Calculated properties

Q: What does r2SCAN meta-GGA give for an O atom (neighbours Ga at 1.81 Å (which has 4 O), Zn at 1.88 Å (4 O), Zn at 1.95 Å (4 O)) in low-density amorphous InGaZnO4 (5.53 g/cm³) (quenched, defect-free, sample ID 6) (remark: not checked against measurements; a learned potential made the glass)?
A: The initial-state O 1s core-level binding energy shift relative to the O average in the defect-free film is -0.50 eV.